First-principles data

Calculations on one impact of a neutral 25 eV H atom on fluorinated monoclinic HfO2(-111) with 18.3 × 10¹⁴ F atoms/cm² (incident along the normal, on a line that passes 1.14 Å from F 1.0 Å above the top and 1.30 Å from Hf 0.5 Å below the top, slab at 0 K) with r2SCAN molecular dynamics (remark: not checked against measurements; the slab is thin for this impact; one trajectory, not a mean) yield a number of target bonds broken and not re-formed of 0.00.
Calculations on a loss peak (mostly the C-H stretch of CH3 bonded to N; the 2nd highest in wavenumber of 3 such) in the infrared difference spectrum (after less before, reacting groups only, field normal to the surface, 20 cm-1 line width) of the step NMe2* + H* → HNMe2 (earlier: HNMe2 dissociates at a bond to H) on Ru(0001) (clean) (1.0 nm² cell) with r2SCAN+rVV10 (remark: not checked against measurements; the product may have lower forms) yield a magnitude of the negative IR difference peak per cell, as the intensity of one line of equal height of 8.6 km/mol.
Calculations on W segregated at the Σ9 (114)[1-10] symmetric tilt grain boundary in bcc Mo (substituting for Mo 3.6 Å from the boundary plane, one solute atom per 0.84 nm²) with r2SCAN (remark: this method missed its lab check) yield a segregation energy from substitutional solution in bulk molybdenum (negative when the solute is bound) of 0.03 eV.
Calculations on the gas-phase dissociation InH2(NMe3) → InH2 + NMe3 with r2SCAN-D4//ωB97X-D3(BJ) (remark: not checked against measurements) yield a 0 K bond dissociation energy of 0.80 eV.
Calculations on interstitial Ag in 4H-SiC (P63mc) (net spin 0 μB at charge +1 and 1 μB at charge 0) with HISS (remark: one charge is never the lowest (negative U); one vibration describes it poorly; from an extrapolated curve; such values missed their lab check) yield a S (q = 0, from the q = +1 geometry) of 67.
With HISS, we obtain for near-interface V_O, monoclinic HfO2(001) on amorphous SiO2 (0.8 Å into the monoclinic HfO2 from interface 2, at a site bonded to 2 Hf) (remark: one site in one model; one charge is only metastable; the same calculation in HSE06 missed its lab check) an E(-1/-2) − E_v, m-HfO2 of 6.71 eV.
Calculations on the gas-phase reaction TiCp(NMe2)3 + NH3 → TiCp(NH2)(NMe2)2 + HNMe2 with CCSD(T)//PBE0-D3(BJ) (remark: not checked against measurements) yield a ΔH_298K for the reaction of 6.9 kJ/mol.
With r2SCAN, we obtain for a Si–O defect pair (Si_Ga–O_i) in InGaZnO4 (P2/m) (Ga and Zn ordered in rows, charge +1, C1 but nearly Cs symmetry, local vibrational mode: the 2nd highest of 4, mainly a stretch of O-Si) a proportion of the vibrational mode's kinetic energy localised on the silicon of the defect of 0.40, a kinetic energy distribution (KED) fraction for the more strongly contributing of 2 O atoms located 1.69 Å from the defect Si of 0.37, a KE(O)/KE(mode) for O at 1.69 Å from defect Si (lower ratio of 2 such atoms) of 0.10 and a fractional contribution to the kinetic energy of the mode from one oxygen atom located 1.71 Å from the defect silicon of 0.04.
Calculations on the reaction [C2F3O2]* + Ru(tmm)(CO)3 → [C2F3O2]Ru(tmm)(CO)2* + CO (Ru(tmm)(CO)3 = tricarbonyl(trimethylenemethane)ruthenium) at a full inhibitor layer of CF3COOH (bound by CF3COOH + NH2* → C2O2F3* + NH3; 3.4 per nm²), less one molecule per cell, on amorphous Si3N4, surface groups: 4.3 NH2/nm² + 4.3 NH/nm² (1.16 nm² cell) with r2SCAN+rVV10 (remark: not checked against measurements; its edge-sharing tetrahedra may be unusually reactive; one patch of a glass that a learned potential made; the slab has a lower form) yield a ΔE_rxn (separated reactants → adsorbed products) of 0.96 eV.
Calculations on a C atom (in C5H7HfO2; bonded to H, 2 C and Hf; one of 5 alike) of the adsorbed product of the step O-Hf(C5H5)(NMe2)(OH)* + H2O → O-Hf(C5H5)(OH)2* + HNMe2 (earlier: HfCp(NMe2)3 binds at O-H and loses NMe2 as HNMe2, then H2O replaces the grafted group's NMe2 with OH, releasing HNMe2) on α-cristobalite SiO2(101) surface with 4.9 single silanol groups per nm² (coverage 0.61 per nm²) with HSE06 ΔSCF on r2SCAN+rVV10 geometries (remark: not checked against measurements; the product may have lower forms) yield a carbon 1s core-electron binding energy shift (ΔCEBE) relative to C bonded to H, 2 C and Hf in tris(dimethylamino)cyclopentadienyl hafnium vapor of 0.62 eV.
Calculations on wurtzite GaN with Lu on 25% of the cation sites (stress-free, one quasi-random Ga36Lu12N48 cell, lowest unconstrained path found for polarization reversal in 48 formula units) with r2SCAN+rVV10 yield a transition-state cell volume normalized per cation site of 25.40 Å³, a c/a (TS) of 1.591 and a theoretical E_gap (at the transition state) of 2.12 eV.
With ωB97M-V/SMD//B3LYP-D4, we obtain for P–O bond cleavage in PO(OH)2-OPO(OH)2 (a cluster model of phosphosilicate glass) by HF2⁻ in aqueous solution (3 further explicit waters, etchant at 1 mol/L, associative path) (remark: this method missed its lab check) a G_rel of the reactant complex (RC) at 25 °C, with the infinitely separated reactants set to zero of -47.9 kJ/mol, a relative Gibbs energy of TS1 (P-F bond forming and H transfer, 25 °C, separated reactants taken as zero) of 36.1 kJ/mol, a Gibbs free energy of the first intermediate (adduct) relative to the separated reactants at 25 °C of 16.8 kJ/mol, a relative Gibbs energy of the adduct INT2 (25 °C, separated reactants as zero) of -8.9 kJ/mol, a ΔG‡(TS3) relative to separated reactants (P–O scission + 3 H transfers, 25 °C) of 6.6 kJ/mol and a ΔG of the product complex vs. separated reactants (25 °C) of -76.6 kJ/mol.
With r2SCAN+rVV10, we obtain for the reaction InMe3 → InMe2* + Me* (InMe3 = trimethylindium) on a-Al2O3 with a surface OH coverage of 7.2 per nm² (1.11 nm² cell) (remark: this method missed its lab check on barriers; includes a surface proton's move; one patch of a glass that a learned potential made; the slab has a lower form) an activation barrier from the adsorbed state of 0.37 eV.
Calculations on the reaction CH3NH* → CH3* + NH* on Si-terminated C49-TiSi2(021) (axes a < c < b) with rev-vdW-DF2 (remark: not checked against measurements) yield a reaction energy for separately adsorbed reactants and products of -0.63 eV.
Calculations on an orthorhombic (Pca2_1) Hf0.5Zr0.5O2(001) ferroelectric capacitor with W(110) electrodes at zero bias (8 cation planes thick, ordered alloy, bcc W strained to fit the film, abrupt single-domain model, polarization counted from cubic fluorite, with 1/6 O removed for each outermost cation at its top interface, at the bottom electrode) with r2SCAN+rVV10 (remark: this method missed its lab check; includes any change in the interface's bonding) yield a change in electron barrier height on polarisation reversal (pointing away from the electrode minus towards it) of -0.29 eV, a change in electron Schottky barrier height on polarization reversal, scaled to a thick film (P away from minus toward the electrode) of -0.27 eV and an effective screening length of -0.022 Å.
With r2SCAN + harmonic transition-state theory, we obtain for H_i diffusion in ZrB2 (P6/mmm) (no tunneling, in the fastest direction, within the (001) plane, under 1 bar of H2, as if the solution stayed dilute and no compound formed) (remark: not checked against measurements) a log10 P (permeability in atoms/m/s, T = 100 °C) of -8.1, a log10 P (permeability in atoms/m/s, T = 400 °C) of 3.9 and a log10 P (permeability in atoms/m/s, T = 800 °C) of 9.5.
With PBE0-D3(BJ)/SMD//B3LYP-D4, we obtain for Si-H bond cleavage in Si(GeH3)F2-H (SiGe cluster model) by aqueous OH⁻ (3 further explicit waters, etchant at 1 mol/L, associative path) (remark: this method missed its lab check) a G_rel of the reactant complex (RC) at 25 °C, with the infinitely separated reactants set to zero of 34.8 kJ/mol, a Gibbs free energy of the first intermediate (adduct) relative to the separated reactants at 25 °C of -50.8 kJ/mol, a Gibbs energy at 25 °C of the second transition state, where the silicon–hydrogen bond breaks, referenced to infinitely separated reactants of 16.2 kJ/mol, a relative Gibbs energy ΔG of INT2 (bond cleaved, incoming group bound to the central atom, 25 °C, separated reactants as zero) of 10.2 kJ/mol and a ΔG of the product complex vs. separated reactants (25 °C) of -128.1 kJ/mol.
Calculations on the gas-phase dissociation C2F6 → CF3 + CF3 (parent molecule: hexafluoroethane) with ωB97M-V//ωB97X-D3(BJ) (remark: not checked against measurements) yield a 0 K bond dissociation energy of 4.22 eV.
Calculations on the dissociation of adsorbed cyclo[C(CH2CH3)(SiI)CHCHCHCH] into adsorbed EtCp and SiI on the Ni-terminated δ-Ni2Si(100) surface (lattice parameters b < a < c) with harmonic transition-state theory on rev-vdW-DF2 (remark: this method missed its lab check on barriers; only an estimate, as no saddle converged) yield a log10 k_fwd (s⁻¹) at 200 °C of 7.1, a log10 k_fwd (s⁻¹) at 300 °C of 8.2 and a log10 k_fwd (s⁻¹) at 400 °C of 9.0.
Calculations on a surface Rh atom (bonded to 9 Rh, and to Cl and Zr of the adsorbate; 0.1 Å above the adsorbate-free surface's top heavy atom; one of 3 alike) beside intact adsorbed ZrCl4 on Rh(111) (clean surface) (coverage 1.01 per nm²) with r2SCAN ΔSCF on r2SCAN+rVV10 geometries (remark: its lab check passed, but had no case like this) yield a Rh 3d5/2 core-level binding energy relative to E_F (calibrated against one experimental peak) of 306.92 eV, a XPS chemical shift of Rh 3d5/2 from the substrate component of -0.30 eV, an initial-state Rh 3d5/2 chemical shift referenced to the substrate signal of -0.38 eV and a screening component of the substrate-referenced rhodium 3d5/2 binding-energy shift of 0.08 eV.
Calculations on the gas-phase reaction ReCp(CO)2(N2) → ReCp(CO)2 + N2 with PBE0-D3(BJ) yield a Re-N bond length to the leaving ligand in the reactant of 1.967 Å, a total Mayer-Wiberg bond order to the leaving ligand of 0.71, a relaxed force constant of the dissociating bond of 270 N/m, a Bader fragment charge of the leaving ligand before dissociation of -0.28 e and a non-ZPE-corrected dissociation energy to fragments in their unrelaxed geometries of 183 kJ/mol.
With ωB97M-V//PBE0-D3(BJ), we obtain for the gas-phase reaction Zr(iBu)4 → ZrH(iBu)3 + Me2C=CH2 (remark: not checked against measurements) a ΔH_298K for the reaction of 103.0 kJ/mol, a Δ_rG (298 K, 1 bar) of 54 kJ/mol, a Δ_rG (500 K, 1 bar) of 17 kJ/mol and a Δ_rG (700 K, 1 bar) of -21 kJ/mol.
Calculations on La on Al's site in a stack of amorphous Al2O3 between Ru(0001) electrodes (2.8 Å from the electrode's outer plane at interface 1, at a site bonded to 3 O + 2 Ru, 10.5×10¹³ per cm²) with PBEsol (remark: one site in one model; the defect moves or rebonds away from this site; includes another atom's leaving its site; not checked against measurements) yield a formation energy at the electrode's Fermi level (against double hcp La and fcc Al) of -0.32 eV.
Calculations on gaseous Te(NMe2)⁻ (singlet, anion of: (dimethylamido)tellurium) with ωB97X-D3(BJ) yield a q_Hirshfeld(Te) of -0.58 e and a NMe₂ fragment Hirshfeld charge of -0.42 e.